Computed values

- Nb3MoRu2 (Cmmm): SOGGA density of states within about 0.2 eV of the Fermi energy 0.732 states/eV per atom